DFT results

Calculations on lead diiodide (PbI₂) (space group R3m) with r2SCAN+rVV10 yield a magnetization M of 0.00 μB/atom.
Calculations on AlNbO4 (space group P2/c) with r2SCAN meta-GGA yield a magnetization M of 0.00 μB/atom.
Calculations on Hg₂Na₃Pb₂Tm (space group P4/mmm) with DFT (PBEsol) (remark: 4f moments left out) yield a magnetization M of 0.00 μB/atom.
Calculations on 1T-platinum ditelluride with vdW-DF-cx yield a magnetization M of 0.00 μB/atom.
Calculations on Ba₂Ca₂SbTl (space group P4mm) with r2SCAN meta-GGA yield a magnetization M of 0.00 μB/atom.
With r2SCAN+rVV10, we obtain for Ga₃Ir₂ (space group P-3m1) a magnetization M of 0.00 μB/atom.
Calculations on BaCa₂H₂Pb (space group P-3m1) with r2SCAN meta-GGA yield a magnetization M of 0.00 μB/atom.
Calculations on ZnI2 (space group I-42d) with r2SCAN+rVV10 yield a magnetization M of 0.00 μB/atom.
Calculations on bismuth tantalate (BiTaO₄) (space group P2/c) with r2SCAN meta-GGA yield a magnetization M of 0.00 μB/atom.
Calculations on palladium monotelluride (PdTe) (space group Fm-3m) with r2SCAN meta-GGA yield a magnetization M of 0.00 μB/atom.
Calculations on tritin tetroxide (Sn₃O₄) (space group C2/m) with optB86b-vdW yield a magnetization M of 0.00 μB/atom.
When AlAu2Mn (Fm-3m) is measured, the saturation moment per atom is 1.05 μB (L2_1). Calculations on AlAu₂Mn (space group Fm-3m) with r2SCAN meta-GGA yield a magnetization M of 1.03 μB/atom.
Calculations on Ca₃Ge₄Ir₄ (space group I-43m) with r2SCAN meta-GGA yield a magnetization M of 0.00 μB/atom.
With rev-vdW-DF2, we obtain for lithium carbodiimide (Li₂CN₂) (space group I4/mmm) a magnetization M of 0.00 μB/atom.
With r2SCAN meta-GGA, we obtain for BBe₂C (space group R3m) a magnetization M of 0.00 μB/atom.
With r2SCAN meta-GGA, we obtain for Al₂BaLaO₆ (space group P4/mmm) a magnetization M of 0.10 μB/atom.
With r2SCAN+rVV10, we obtain for Ba₅C₁₂N₁₂O₁₂Sr (space group P-1) a magnetization M of 0.00 μB/atom.
Calculations on CaLiN₂Y (space group P3m1) with r2SCAN+rVV10 yield a magnetization M of 0.00 μB/atom.
Calculations on CoMnN₂ (space group R-3m) with r2SCAN meta-GGA yield a magnetization M of 0.00 μB/atom.
With DFT (PBEsol), we obtain for NaPd4InSi (space group P4/mmm) a magnetization M of 0.00 μB/atom.
With HSE06+D3, we obtain for Cu3Ga7S12 (space group P-4) a magnetization M of 0.00 μB/atom.
Calculations on RuTa₂W₅ (space group Fmmm) with DFT (PBE) yield a magnetization M of 0.00 μB/atom.
With r2SCAN meta-GGA, we obtain for LuPt2Al2 (space group I4/mmm) a magnetization M of 0.00 μB/atom.
Calculations on Mg3CuAl3Si2 (space group P-6) with r2SCAN meta-GGA yield a magnetization M of 0.00 μB/atom.